First-principles data

PBEsol + dilute-defect thermodynamics gives Hf2Si in I4/mcm (0.2 at.% excess Si) (remark: the same calculation in r2SCAN missed its lab check on diffusion in compounds) a Q_eff for basal-plane diffusion via Hf vacancies at 300 °C, E_f + Em of 4.97 eV.